First-principles data

DFT (r2SCAN) predicts that a 2D sheet of manganese disulfide (MnS2) (remark: not the ground state; doubtful) has a valence band maximum below the vacuum level of 6.02 eV.
DFT-PBE gives IrCuAl3 (P3m1, no. 156) (-1.2% biaxial strain in the (10-10) plane) a c lattice constant of 5.017 Å, a mass density of 7.253 g/cc, an average nearest-neighbor distance of 2.474 Å, a shortest Cu–neighbor distance in the first coordination shell of 2.465 Å, a maximum distance from Cu to its first-shell neighbors of 2.877 Å and an out-of-plane strain normal to (10-10) of 0.853 %.